Simulation summary

## otherwise H-covered Si(111), band of the bend of SiH bonded to three Si (2 modes per cell) at the reacting site after the step GeH4(g) → GeH3* + H* (at two neighbouring top atoms (bare Si and bare Si)), 1.2 nm² cell
r2SCAN+rVV10 results
remark: not checked against measurements; this method's intensities are noisy on Si and Ge, and weak ones by twofold or more; the product may have lower forms
absolute IR intensity A per cell (E-field perpendicular to the surface): 0.0 km/mol